hybrid DFT (HSE06) gives ZnGaAlO4 (Imma, no. 74) a lattice thermal conductivity in its best direction at 300 K by the Boltzmann equation in HSE06 of 24.40 W/(m K). DFT (r2SCAN) predicts that BaMg2Ag3 (Cmcm, no. 63) has a phonon-limited resistivity at 300 K along the best direction of 26.22 μΩ cm. isotropic Eliashberg theory in r2SCAN gives Pt (Fm-3m, no. 225) a superconducting temperature by isotropic Eliashberg theory in r2SCAN of 1.7 K. Experiment gives Pt (Fm-3m) a superconducting temperature of 0.0019 K (only powdered Pt superconducts). r2SCAN+rVV10 predicts that Pb4SnTeS4 (R3m, no. 160) has a formation energy of -0.58 eV per atom. DFT (r2SCAN) predicts that the (0001) facet of Bi2Ta3S6 (P6_3/mcm, no. 193) has a surface energy of 0.38 J/m². Boltzmann equation in r2SCAN, with Ag's mass set to 23 predicts that AgZnGaTe3 (Cm, no. 8) (temperature: 300, mass of: Ag, mass: 23.0) has a share of the lattice thermal conductivity that is tunnelling between modes at 300 K by the Boltzmann equation in r2SCAN, with one element's mass changed of 1.01 %, a share of the heat-carrying phonons' scattering that is by four-phonon collisions at 300 K by the Boltzmann equation in r2SCAN, with one element's mass changed of 25.1 %, a free path beyond which half of the heat is carried at 300 K by the Boltzmann equation in r2SCAN, with one element's mass changed of 108.0 nm, a lattice thermal conductivity along a at 300 K by the Boltzmann equation in r2SCAN, with one element's mass changed of 5.37 W/(m K), a lattice thermal conductivity along b at 300 K by the Boltzmann equation in r2SCAN, with one element's mass changed of 6.46 W/(m K) and a lattice thermal conductivity along c at 300 K by the Boltzmann equation in r2SCAN, with one element's mass changed of 4.98 W/(m K). DFT (r2SCAN) gives L12 TiRh3 a width of the hyperbolic range of photon energy of 0.00 eV, a chroma C* of 6, a lightness L* of 84, a redness a* of 4, a yellowness b* of -5 and a least plasma energy over polarisations of 6.18 eV. hybrid DFT (HSE06) gives Ca3PbTi4O12 (Pm) a volume of 11.5 Å³ per atom.